Calculated properties

hexagonal Sn2GaCo3 (30-31) surface in P6/mmm by DFT-r2SCAN → surface energy 1.21 J/m2
tetragonal SnTa2 (001) surface in I4/mmm by DFT-r2SCAN → surface energy 1.89 J/m2
cubic YB12 (yttrium dodecaboride) in Fm-3m, (100) face by r2SCAN+rVV10 → surface energy 2.98 J/m2
Sr5La6Nb4O24 in C2/c, (10-1) surface by DFT-r2SCAN → surface energy 1.06 J/m2
monoclinic ordered CuInSe0.5S1.5 (20-1) surface in C2 by r2SCAN+rVV10 → surface energy 0.65 J/m2
monoclinic NbFeTe3 (100) surface in P21/m by r2SCAN+rVV10 → surface energy 0.18 J/m2
Zr3P in P42/n, (130) surface by DFT-r2SCAN → surface energy 1.94 J/m2
LiZrCu4 in F-43m, (211) surface by DFT-r2SCAN → surface energy 1.62 J/m2
orthorhombic Zr6Sb2N (011) surface in Amm2 by DFT-r2SCAN (remark: perhaps lowered by a distortion) → surface energy 1.26 J/m2
orthorhombic CoNdSi2 (101) surface in Cmcm, spin-paired calculation by DFT-r2SCAN → surface energy 1.54 J/m2
Th2Mg3Cd in P63/mmc, (20-23) surface by r2SCAN+rVV10 → surface energy 1.26 J/m2
rhombohedral IrCa2B (0001) surface in R3m by r2SCAN+rVV10 → surface energy 0.73 J/m2
orthorhombic In3AgGd2 (013) surface in Pmm2 by DFT-r2SCAN → surface energy 1.04 J/m2
Ba2Cu2HfSe5 in C2/m, (31-1) surface by DFT-r2SCAN → surface energy 0.31 J/m2
orthorhombic CuIrHf (010) surface in Imma by DFT-r2SCAN → surface energy 2.16 J/m2
orthorhombic BeTa (111) surface in Cmcm by DFT-PBEsol → surface energy 2.97 J/m2
rhombohedral NdTlSe2 (0001) surface in R-3m by DFT-r2SCAN → surface energy 0.19 J/m2
hexagonal ZnKP (11-23) surface in P63/mmc by r2SCAN+rVV10 → surface energy 0.67 J/m2
monoclinic Ag3GeO4 (20-1) surface in C2 by DFT-r2SCAN (remark: perhaps lowered by a distortion) → surface energy 0.47 J/m2
hexagonal Al5Mn (0001) surface in P-62m by DFT-r2SCAN → surface energy 1.04 J/m2
KAgBiCl5 in C2/c, (110) surface by DFT-r2SCAN → surface energy 0.11 J/m2
tetragonal SrCu2SnSe4 (copper strontium tin selenide) in I-4, (211) face by DFT-r2SCAN (remark: may be polar) → surface energy 0.32 J/m2
hexagonal Hg3Dy (10-10) surface in P63/mmc by DFT-r2SCAN → surface energy 0.63 J/m2
hexagonal Ba3BO3As (10-12) surface in P63/mmc by DFT-r2SCAN (remark: may be polar) → surface energy 1.10 J/m2
orthorhombic Pd4Ca3As4 (111) surface in Pmmm by DFT-r2SCAN → surface energy 0.91 J/m2
trigonal Cu18Sr17NaP18 (11-20) surface in P-3m1 by DFT-r2SCAN → surface energy 1.00 J/m2
Sc5O7 in C2/m, (101) surface by DFT-r2SCAN → surface energy 1.28 J/m2
orthorhombic SrLi2I4 (110) surface in Cmmm by r2SCAN+rVV10 (remark: may be polar) → surface energy 0.45 J/m2
CuZnS2 in I-42d, (211) surface by DFT-r2SCAN → surface energy 0.61 J/m2
rhombohedral Bi3LaTe6 (11-20) surface in R3m by DFT-r2SCAN → surface energy 0.47 J/m2
tetragonal In8Cu7LiTe16 (114) surface in I-4 by DFT-r2SCAN → surface energy 0.38 J/m2
Ti3N in R-3c, (10-10) surface by DFT-r2SCAN → surface energy 2.48 J/m2